Calculated properties

compound	space group	theory	on-site exchange interaction J of the frontier d bands in the constrained random-phase approximation [eV]	ratio (cost of electron transfer between two ions)/(orbital broadening by hopping)	U/W for the frontier d manifold in the constrained random-phase approximation	constrained-RPA on-site interaction U for the frontier d manifold [eV]
TiCl3	C2/m	constrained RPA (on r²SCAN's bands without spin)	0.42	3.16	4.62	4.2